First-principles data

crystal & space group & functional & remark & energy of mixing from GaN and GaAs in the F-43m structure [meV/atom] \\
\hline
AsGa$_{3}$N$_{2}$ & I$\bar{4}$m2 & PBEsol & doubtful: the cell and its end members may not have kept one structure & 269.1 \\
AsGa$_{2}$N & P$\bar{4}$m2 & rSCAN & doubtful: it includes the strain energy of another functional's geometry & 347.4 \\